baddeleyite-type HfO2, C substituting for O (C_O), on O bonded to 3 Hf at 2.08 Å on average, magnetization 1 μB per cell at charge +1 and 0 μB per cell at charge 0, not the lowest-energy form at charge 0
functional: r2SCAN
remark: it has rearranged away from the named sites; one charge is never the lowest (negative U); the carrier changes its orbital on the way; such barriers missed their lab check, and real ones can be far lower
classical capture barrier from the configuration-coordinate curves (electron capture at charge +1): 0.21 eV
Marcus capture barrier (electron capture at charge +1): 0.07 eV